Computed values

amorphous InGaZnO4 of low density (5.53 g/cm³), O atom (bonded to 2 Ga and 1 Zn; 2.82 Å from the defect) at an O vacancy holding one H (charge -1; as H on metal; the missing O was bonded to 1 In, 1 Ga and 1 Zn; nearest metals Ga at 1.8 Å, Zn at 1.9 Å, In at 2.6 Å, Ga at 2.8 Å and Ga at 3.4 Å)
functional: r2SCAN meta-GGA
remark: such values missed their lab check; a learned potential made the glass; metals trap two of the electrons, and in HSE06 such forms are almost never as stable as charge +1
quadrupole coupling C_Q of ¹⁷O: 5.60 MHz
field-gradient asymmetry η: 0.38

amorphous In-Ga-Zn oxide (In:Ga:Zn = 3:1:1), O atom (bonded to 4 In; 3.47 Å from the defect) at an O vacancy (charge 0; the missing O was bonded to 2 In and 1 Ga; nearest metals Ga at 1.6 Å, In at 1.9 Å, In at 2.6 Å, In at 3.5 Å and In at 3.7 Å)
functional: LAK on r²SCAN geometries
remark: such values missed their lab check; a learned potential made the glass; it may ionize in a larger cell
quadrupole coupling C_Q of ¹⁷O: 2.33 MHz

amorphous phase of In-Ga-Zn-O with 1:1:2 cation stoichiometry, O atom (bonded to 1 In, 1 Ga and 1 Zn at 1.82 to 2.06 Å), defect-free, quenched sample 4
functional: r2SCAN meta-GGA
remark: such values missed their lab check; a learned potential made the glass
quadrupole coupling C_Q of ¹⁷O: 4.67 MHz
field-gradient asymmetry η: 0.27

amorphous In-Ga-Zn oxide (In:Ga:Zn = 2:1:1), O atom (bonded to 2 In and 2 Zn at 2.09 to 2.28 Å), defect-free, quenched sample 5
functional: r²SCAN with semicore states
remark: such values missed their lab check; a learned potential made the glass
quadrupole coupling C_Q of ¹⁷O: -4.33 MHz